{"formula": "Cs3La3Sb4", "sg": "I-43d", "xc": "r2SCAN+rVV10", "formation energy [eV/atom]": -0.68}